Simulation summary

- bare Ir(111), surface Ir atom (bonded to 9 Ir, and to S of the adsorbate; 0.1 Å above the adsorbate-free surface's top heavy atom) beside intact adsorbed MeSH, coverage 0.98 per nm²: RPBE ΔSCF on r2SCAN+rVV10 geometries (remark: its lab check passed, but had no case like this) binding energy of the Ir 4f7/2 photoemission line (zero at the Fermi level, calibrated using one measured line) 60.69 eV, ΔEB(Ir 4f7/2) relative to the substrate line -0.12 eV